Simulation summary

According to r2SCAN+U, a random mixed crystal of CaV$_{0.75}$Al$_{1.25}$O$_{4}$ (Pnma) has a mean abs. μ$_{spin}$ in V spheres of 1.50 Bohr magnetons.

According to r2SCAN+U, a random mixed crystal of Ca$_{2}$Ni$_{0.5}$Co$_{0.5}$WO$_{6}$ (P2$_{1}$/c) has a mean abs. μ$_{spin}$ in Co spheres of 2.61 Bohr magnetons and a mean abs. μ$_{spin}$ in Ni spheres of 1.71 Bohr magnetons.

At the r2SCAN meta-GGA level, a random mixed crystal of Mn$_{0.5}$Fe$_{0.5}$Sn$_{2}$ (I4/mcm) shows a mean abs. μ$_{spin}$ in Fe spheres of 2.59 Bohr magnetons and a mean abs. μ$_{spin}$ in Mn spheres of 3.49 Bohr magnetons.

According to r2SCAN meta-GGA, a random mixed crystal of Mg$_{0.75}$Cr$_{0.25}$S (Fm$\bar{3}$m) has a mean abs. μ$_{spin}$ in Cr spheres of 3.46 Bohr magnetons.